- wurtzite GaN in P63mc, interstitial K: DD-RSH-CAM nearest-neighbour distance d_NN of K (neighbour: N), charge +1 2.23 Å